zinc blende BSb; PBE; hole eff. mass (directional harmonic avg.): 0.204 mₑ
CaSrSn2O6 in P4/mmm, #123, 1.5 GPa; TPSS (remark: doubtful); hole eff. mass (directional harmonic avg.): 0.995 mₑ
MgCd2O3 in P3m1; LDA+U (remark: doubtful: the gap is so narrow that the bands may be inverted); hole eff. mass (directional harmonic avg.): 0.263 mₑ
Ag2PbGeO4 in Ama2, #40; r²SCAN; hole eff. mass (directional harmonic avg.): 2.496 mₑ
GaAl4As5 in Cm, #8, uniaxially strained by -3% along [001], zero transverse strain; mBJ; hole eff. mass (directional harmonic avg.): 0.302 mₑ
Ca3SiSe in Imma, #74; PBEsol; hole eff. mass (directional harmonic avg.): 0.586 mₑ
CdZn3S4 in P3m1, +2.4% uniaxial strain along [1-100], other dimensions held; r²SCAN; hole eff. mass (directional harmonic avg.): 0.538 mₑ; ΔE vs. the undeformed cell: 4.068 meV/atom; uniaxial normal stress (compression negative): 2.555 GPa
MgO in Fm-3m, at 6 GPa; PBE; hole eff. mass (directional harmonic avg.): 0.864 mₑ